DFT results

formula  space group  system  theory  remark  result
L12 ZrRh3  Pm-3m  -  PBEsol with the coupling to phonons  -  Sommerfeld coefficient γ 11.64 mJ/(mol K²)
strontium gallium nitride Sr₃Ga₂N₄  No. 52  -  r²SCAN  -  electronic permittivity by r2SCAN 5.54
AlCuSi₂P₄  No. 31  -  r²SCAN  -  formation energy -0.38 eV/atom
W₅Cu₆S₁₀I₆  No. 1  gap: HSE06, wavelength: 589, thickness: 500  r²SCAN+rVV10 with independent particles and HSE06's gap, where absorption reaches 1 per μm  by direct transitions alone, 0.90 eV above the indirect gap  photon energy at which absorption reaches 1 per μm 2.46 eV
PbNaSeBr  No. 129  -  r²SCAN  -  electron effective mass 0.23 m_e
Ru4Al2SiB2  P4/mmm  -  r²SCAN  -  density 8.18 g/cm³; cohesive energy 6.04 eV/atom; states at Fermi level 0.212 per eV per atom
Cd₃AsBr₃  No. 6  -  r²SCAN+rVV10  -  volume 31.5 Å³/atom
TlNbO4  C2/c  -  r²SCAN  -  density 8.04 g/cm³; cohesive energy 5.30 eV/atom